Calculated properties

Task: estimate the r2SCAN shifted to the HSE06 gap result for YScIrO6 (space group P-31c).
Answer: ordinary-ray index of refraction at a wavelength of 589 nm 3.31 and refractive index for 589 nm light polarised parallel to the c-axis 3.32

Q: What does r2SCAN+rVV10 shifted to the HSE06 gap give for C₇H₈N₂OS (space group P2₁/c)?
A: The n (E ∥ b, λ = 589 nm) is 1.69, the refractive index at 589 nm in a direction 24° from the a axis is 1.77 and the principal refractive index at 589 nm (axis inclined 17° to c) is 2.00.

Task: estimate the r2SCAN+rVV10 shifted to the HSE06 gap result for Bi₂OS₂ (space group C2/m).
Answer: principal refractive index at 589 nm (axis inclined 48° to c) 3.26, refractive index at 589 nm in a direction 36° from the a axis 3.31 and n (E ∥ b, λ = 589 nm) 3.53

Task: estimate the r2SCAN shifted to the HSE06 gap result for MgSnF₄ (space group Cmc2₁).
Answer: RI at 589 nm (along a) 1.69, n (E ∥ b, λ = 589 nm) 1.68 and refractive index for 589 nm light polarised parallel to the c-axis 1.67

Q: What does r2SCAN shifted to the HSE06 gap give for Ba₃GeO₅ (space group R3m)?
A: The ordinary-ray index of refraction at a wavelength of 589 nm is 1.84 and the refractive index for 589 nm light polarised parallel to the c-axis is 1.83.
When Ba3GeO5 (tetragonal) is measured, the refractive index is 1.91 (at 589 nm, greatest principal value) and the refractive index is 1.9 (at 589 nm, least principal value).

Q: What does r2SCAN shifted to the HSE06 gap+SOC give for Li₂SrPuO₆ (space group R3̄)?
A: The ordinary-ray index of refraction at a wavelength of 589 nm is 2.94 and the refractive index for 589 nm light polarised parallel to the c-axis is 2.19.

Q: What does r2SCAN+U shifted to the HSE06 gap give for SrMn₃O₆ (space group Cc)?
A: The n (E ∥ b, λ = 589 nm) is 2.33, the principal refractive index at 589 nm (axis inclined 37° to c) is 2.59 and the refractive index at 589 nm in a direction 34° from the a axis is 2.88.

Q: What does r2SCAN shifted to the HSE06 gap give for GaAmO3 (space group P63/mmc)?
A: The ordinary-ray index of refraction at a wavelength of 589 nm is 2.34 and the refractive index for 589 nm light polarised parallel to the c-axis is 2.13.

Task: estimate the r2SCAN+rVV10 shifted to the HSE06 gap result for C₃₄H₂₂N₆O₁₄Zn₄ (space group P1̄).
Answer: refractive index at 589 nm for light polarized at 41° to b 1.67, refractive index at 589 nm in a direction 15° from the a axis 1.86 and principal refractive index at 589 nm (axis inclined 27° to c) 1.95

Task: estimate the r2SCAN shifted to the HSE06 gap result for SrGaSbO₅ (space group C2/c).
Answer: principal refractive index at 589 nm (axis inclined 28° to c) 1.83, refractive index at 589 nm in a direction 52° from the a axis 1.84 and n (E ∥ b, λ = 589 nm) 1.86

Task: estimate the r2SCAN shifted to the HSE06 gap+SOC result for KPbYBr₆ (space group P3̄1c).
Answer: ordinary-ray index of refraction at a wavelength of 589 nm 1.98 and refractive index for 589 nm light polarised parallel to the c-axis 1.91

Task: estimate the r2SCAN+rVV10 shifted to the HSE06 gap result for Rb2K2HgAs2 (space group R-3m).
Answer: ordinary-ray index of refraction at a wavelength of 589 nm 2.48 and refractive index for 589 nm light polarised parallel to the c-axis 3.75

Q: What does r2SCAN shifted to the HSE06 gap give for Ca₂InRh₃O₈ (space group R3m)?
A: The ordinary-ray index of refraction at a wavelength of 589 nm is 2.74 and the refractive index for 589 nm light polarised parallel to the c-axis is 2.47.

Task: estimate the r2SCAN shifted to the HSE06 gap result for RbSF₅ (space group Pnma).
Answer: RI at 589 nm (along a) 1.43, n (E ∥ b, λ = 589 nm) 1.55 and refractive index for 589 nm light polarised parallel to the c-axis 1.54

Q: What does r2SCAN shifted to the HSE06 gap+SOC give for Bi₃ScSe₆ (space group P2₁/m)?
A: The n (E ∥ b, λ = 589 nm) is 4.21, the principal refractive index at 589 nm (axis inclined 37° to c) is 4.55 and the refractive index at 589 nm in a direction 21° from the a axis is 5.37.

Task: estimate the r2SCAN shifted to the HSE06 gap result for K₂AlF₅·H₂O (space group Cmcm).
Answer: RI at 589 nm (along a) 1.39, n (E ∥ b, λ = 589 nm) 1.40 and refractive index for 589 nm light polarised parallel to the c-axis 1.41

Q: What does r2SCAN shifted to the HSE06 gap give for AuRhF5 (space group C2/c)?
A: The principal refractive index at 589 nm (axis inclined 34° to c) is 2.02, the refractive index at 589 nm in a direction 47° from the a axis is 2.69 and the n (E ∥ b, λ = 589 nm) is 2.78.

Q: What does r2SCAN+rVV10 shifted to the HSE06 gap give for Sr(SH)2·2H2O (space group C2/m)?
A: The RI at 589 nm (almost normal to the bc plane) is 1.76, the principal refractive index at 589 nm (axis inclined 4° to c) is 1.81 and the n (E ∥ b, λ = 589 nm) is 1.82.

Task: estimate the r2SCAN shifted to the HSE06 gap result for monoclinic Y₂WO₆.
Answer: n (E ∥ b, λ = 589 nm) 2.11, refractive index at 589 nm in a direction 45° from the a axis 2.12 and principal refractive index at 589 nm (axis inclined 30° to c) 2.21

Task: estimate the r2SCAN+U+rVV10 shifted to the HSE06 gap result for CsMnBr₃ (space group R3̄m).
Answer: ordinary-ray index of refraction at a wavelength of 589 nm 1.89 and refractive index for 589 nm light polarised parallel to the c-axis 1.90

Task: estimate the r2SCAN shifted to the HSE06 gap result for Na₃Ce₂NpN₆ (space group C2/m).
Answer: refractive index along c* at a wavelength of 589 nm 2.37, RI at 589 nm (along a) 3.05 and n (E ∥ b, λ = 589 nm) 3.05

Task: estimate the r2SCAN+rVV10 shifted to the HSE06 gap result for BiPaS₄ (space group P2/m).
Answer: RI at 589 nm (along a) 2.57, n (E ∥ b, λ = 589 nm) 3.13 and refractive index for 589 nm light polarised parallel to the c-axis 3.25

Task: estimate the r2SCAN+rVV10 shifted to the HSE06 gap result for C20H18O8 (space group P-1).
Answer: principal refractive index at 589 nm (axis inclined 48° to c) 1.00, refractive index at 589 nm in a direction 40° from the a axis 1.86 and refractive index at 589 nm in a direction 51° from the a axis 2.55

Q: What does r2SCAN+rVV10 shifted to the HSE06 gap give for Pb₃Bi₂Po₂S₄ (space group R3̄m)?
A: The ordinary-ray index of refraction at a wavelength of 589 nm is 6.00 and the refractive index for 589 nm light polarised parallel to the c-axis is 5.02.

Q: What does r2SCAN+U shifted to the HSE06 gap give for Y₂MgVO₆ (space group P2₁/c)?
A: The refractive index at 589 nm in a direction 8° from the a axis is 2.08, the n (E ∥ b, λ = 589 nm) is 2.09 and the refractive index at 589 nm nearly normal to the ab plane is 2.15.

Q: What does r2SCAN+rVV10 shifted to the HSE06 gap give for ScAlSe₃ (space group Pnma)?
A: The RI at 589 nm (along a) is 2.62, the n (E ∥ b, λ = 589 nm) is 2.75 and the refractive index for 589 nm light polarised parallel to the c-axis is 2.59.

Task: estimate the r2SCAN+U shifted to the HSE06 gap result for Na6Fe2(CO3)4(SO4) (space group Fddd).
Answer: RI at 589 nm (along a) 1.62, n (E ∥ b, λ = 589 nm) 1.61 and refractive index for 589 nm light polarised parallel to the c-axis 1.62
In the lab, Na6Fe2(CO3)4(SO4) (Fd-3) shows a refractive index of 1.55 (at 589 nm, only one index listed).

Q: What does r2SCAN+rVV10 shifted to the HSE06 gap give for Tl₂AuBr₅ (space group C2/m)?
A: The RI at 589 nm (almost normal to the bc plane) is 2.13, the n (E ∥ b, λ = 589 nm) is 3.41 and the principal refractive index at 589 nm (axis inclined 7° to c) is 3.77.

Q: What does r2SCAN shifted to the HSE06 gap give for Li₂ThS₃ (space group C2/m)?
A: The refractive index along c* at a wavelength of 589 nm is 2.38, the n (E ∥ b, λ = 589 nm) is 2.47 and the RI at 589 nm (along a) is 2.47.

Task: estimate the r2SCAN shifted to the HSE06 gap result for KLaTi₂O₆ (space group C2/c).
Answer: principal refractive index at 589 nm (axis inclined 31° to c) 1.84, refractive index at 589 nm in a direction 47° from the a axis 1.90 and n (E ∥ b, λ = 589 nm) 1.92

Task: estimate the r2SCAN shifted to the HSE06 gap result for AgMg₂F₅ (space group Cmcm).
Answer: RI at 589 nm (along a) 1.48, n (E ∥ b, λ = 589 nm) 1.49 and refractive index for 589 nm light polarised parallel to the c-axis 1.48

Task: estimate the r2SCAN shifted to the HSE06 gap+SOC result for BiAuTe₂ (space group R3̄m).
Answer: ordinary-ray index of refraction at a wavelength of 589 nm 4.25 and refractive index for 589 nm light polarised parallel to the c-axis 5.72